With DFT-r2SCAN, we obtain for ZnGeTeO6(100) [P42nm] an ionisation energy of 8.28 eV.